Q: What does DFT-r2SCAN give for VWTaC3(11-20) in P3m1, #156 (t_film = 7.6 Å)?
A: The density of states within about 0.2 eV of the Fermi energy is 0.424 states/eV per atom.

Task: estimate the revTPSS result for Se(Br) in RbBrCl2 in P6_3/mmc, #194 (1 in every 8 substituted).
Answer: computed widest band gap in the vicinity of the Fermi level 1.544 eV and computed energy gap between occupied and unoccupied states 0.000 eV

Task: estimate the r2SCAN+rVV10 result for magnesium cyanamide(010) in Pnma, #62 (t_film = 8.1 Å).
Answer: computed minimum direct band gap 3.982 eV

Task: estimate the LAK result for AlGeO3 in P-31m.
Answer: m_h* (harmonic average over directions) 0.718 m₀

Q: What does r2SCAN+SOC give for CaCd2 in P63/mmc?
A: The average volume per atom is 24.9 A^3/atom.

Task: estimate the SevenNet-0 (machine-learned potential) result for MgPt5Pd2 in I4/mmm, #139.
Answer: c44 64.99 GPa, isotropic Poisson ratio (VRH) 0.391, polycrystalline longitudinal elastic wave velocity v_l 3.886 km/s, S-wave velocity of the polycrystalline material 1.645 km/s and elastic-constant Debye temperature T_D 221.3 K

Task: estimate the DFT-r2SCAN result for neutral V(Ti) (14-fold site) in pentatitanium trisilicide in I4/mcm, #140 (32-site supercell, μ_Si at the Si-rich limit).
Answer: formation energy 1.68 eV

Q: What does DFT-HSE06 give for W4NiIr5Co6 in Cmc2_1, #36 (widely separated impurity pair) (remark: doubtful: it includes the strain energy of another functional's geometry)?
A: The E_int of the pair (< 0 for attraction) is -0.060 eV.

Q: What does r2SCAN+SOC give for F substituting for C (next to 6 Ta) in Ta3Ti2V2C7 in R-3m (4.76% F)?
A: The density of states within about 0.4 eV of the Fermi energy is 0.314 states/eV per atom.

Task: estimate the DD-RSH-CAM result for Mn(Al) in α-aluminum oxide (1 in every 16 substituted).
Answer: computed energy gap between occupied and unoccupied states 6.259 eV, total spin magnetic moment of the cell 4 μ_B and largest atomic spin magnetic moment 3.850 μ_B

Task: estimate the DFT-r2SCAN result for Hg3S2Te(010) in Cc, #9 (t_film = 19.4 Å).
Answer: conduction band minimum below the vacuum level 5.08 eV

Q: What does DFT-HSE06 give for NpO in Fm-3m (remark: doubtful)?
A: The computed E_gap is 0.00 eV.